DFT results

monoclinic ThZr$_2$Se$_3$S$_3$ (space group #12) was studied in r²SCAN+rVV10, where its mass density equals 5.44 g/cm^3 and its E$_{coh}$ per atom equals 5.72 eV atom⁻¹.
Within r2SCAN, orthorhombic LaHfO (space group #51) is found to have a mass density of 9.76 g/cm^3, an energy relative to the most stable decomposition products of 28 meV/atom, an E$_{coh}$ per atom of 6.40 eV atom⁻¹ and a D(E$_F$) of 0.53 per eV per atom.
Within r²SCAN+D4, monoclinic tellurium dioxide (TeO$_2$) (space group #11) is found to have a mass density of 5.62 g/cm^3 and an energy relative to the most stable decomposition products of 93 meV/atom. As measured, TeO2 (tetragonal, P41212) has a density of 5.99 g/cm³ (298 K, X-ray density).
Within r2SCAN, hexagonal La$_2$PtAs$_2$ (space group #194) is found to have a mass density of 8.13 g/cm^3, an energy relative to the most stable decomposition products of 8 meV/atom, an E$_{coh}$ per atom of 5.47 eV atom⁻¹ and a D(E$_F$) of 0.13 per eV per atom.
Within r2SCAN, Ag3Fe3Ga2O3F12 (space group R32) is found to have a mass density of 4.87 g/cm^3 and an E$_{coh}$ per atom of 4.16 eV atom⁻¹.
Within r2SCAN, monoclinic TiRuO$_4$ (space group #14) is found to have a mass density of 5.67 g/cm^3, an energy relative to the most stable decomposition products of 13 meV/atom, an E$_{coh}$ per atom of 5.97 eV atom⁻¹ and a D(E$_F$) of 0.21 per eV per atom.
NbBi2Sb (space group P-1) was studied in r²SCAN+rVV10, where its mass density equals 9.16 g/cm^3, its energy relative to the most stable decomposition products equals 88 meV/atom, its E$_{coh}$ per atom equals 3.76 eV atom⁻¹ and its D(E$_F$) equals 0.43 per eV per atom.
TiNb2O5 (space group P1) was studied in r²SCAN+U, where its mass density equals 5.73 g/cm^3 and its energy relative to the most stable decomposition products equals 137 meV/atom.
cinnabar-type mercuric oxide was studied in r²SCAN+rVV10, where its mass density equals 11.21 g/cm^3 and its E$_{coh}$ per atom equals 2.24 eV atom⁻¹. Experiment gives it a density of 11.14 g/cm³ (trigonal). Experiment gives HgO (Pnma) a cohesive energy of 400 kJ/mol (heats of formation).
cubic Ta$_3$Mo$_{12}$Co (space group #221) was studied in r2SCAN, where its mass density equals 11.51 g/cm^3, its energy relative to the most stable decomposition products equals 87 meV/atom, its E$_{coh}$ per atom equals 6.03 eV atom⁻¹ and its D(E$_F$) equals 0.60 per eV per atom.
Within r²SCAN+rVV10, orthorhombic Pb$_2$S (space group #59) is found to have a mass density of 8.90 g/cm^3, an energy relative to the most stable decomposition products of 18 meV/atom, an E$_{coh}$ per atom of 3.52 eV atom⁻¹ and a D(E$_F$) of 0.19 per eV per atom.
TiSn3Sb5 (space group Pmmm) was studied in r2SCAN, where its mass density equals 6.78 g/cm^3, its energy relative to the most stable decomposition products equals 73 meV/atom, its E$_{coh}$ per atom equals 3.10 eV atom⁻¹ and its D(E$_F$) equals 0.49 per eV per atom.
Within r2SCAN, monoclinic Li$_2$RuTaO$_6$ (space group #7) is found to have a mass density of 6.45 g/cm^3, an energy relative to the most stable decomposition products of 21 meV/atom and an E$_{coh}$ per atom of 5.64 eV atom⁻¹.
Within r²SCAN+rVV10, hexagonal Ga$_2$Sn$_2$O$_3$ (space group #194) is found to have a mass density of 6.41 g/cm^3, an energy relative to the most stable decomposition products of 287 meV/atom, an E$_{coh}$ per atom of 4.32 eV atom⁻¹ and a D(E$_F$) of 0.20 per eV per atom.
Within r2SCAN, ScRhCu2 (space group P21/m) is found to have a mass density of 8.09 g/cm^3, an energy relative to the most stable decomposition products of 54 meV/atom, an E$_{coh}$ per atom of 4.80 eV atom⁻¹ and a D(E$_F$) of 0.32 per eV per atom.
Within r2SCAN, triclinic Y$_2$CoVN$_4$ (space group #2) is found to have a mass density of 6.02 g/cm^3, an energy relative to the most stable decomposition products of 62 meV/atom and an E$_{coh}$ per atom of 5.87 eV atom⁻¹.
Within r2SCAN, triclinic VTlH (space group #2) is found to have a mass density of 9.16 g/cm^3, an energy relative to the most stable decomposition products of 65 meV/atom, an E$_{coh}$ per atom of 3.15 eV atom⁻¹ and a D(E$_F$) of 0.28 per eV per atom.
Within r2SCAN, hexagonal PdSn (space group #194) is found to have a mass density of 9.29 g/cm^3, an E$_{coh}$ per atom of 4.17 eV atom⁻¹ and a D(E$_F$) of 0.446 per eV per atom.
tetragonal SrMn$_2$Ge (space group #129) was studied in r2SCAN, where its mass density equals 5.11 g/cm^3, its energy relative to the most stable decomposition products equals 37 meV/atom, its E$_{coh}$ per atom equals 3.43 eV atom⁻¹ and its D(E$_F$) equals 0.22 per eV per atom.
Within r²SCAN+U, NbMoO4 (space group I41md) is found to have a mass density of 5.82 g/cm^3.
CrTiNb2S4 (space group P2/c) was studied in r²SCAN+rVV10, where its mass density equals 5.60 g/cm^3, its energy relative to the most stable decomposition products equals 84 meV/atom, its E$_{coh}$ per atom equals 5.52 eV atom⁻¹ and its D(E$_F$) equals 0.39 per eV per atom.
monoclinic Ir$_2$AsO$_5$ (space group #12) was studied in r²SCAN+rVV10, where its mass density equals 9.78 g/cm^3, its energy relative to the most stable decomposition products equals 142 meV/atom and its E$_{coh}$ per atom equals 4.97 eV atom⁻¹.
Within r2SCAN, Hf2Mo2N (space group P4/nmm) is found to have a mass density of 12.34 g/cm^3, an energy relative to the most stable decomposition products of 190 meV/atom, an E$_{coh}$ per atom of 6.44 eV atom⁻¹ and a D(E$_F$) of 0.83 per eV per atom.
Within r2SCAN, orthorhombic Cu$_7$Ga$_4$ (space group #25) (without spin polarization) is found to have a mass density of 8.33 g/cm^3, an E$_{coh}$ per atom of 3.60 eV atom⁻¹ and a D(E$_F$) of 0.20 per eV per atom.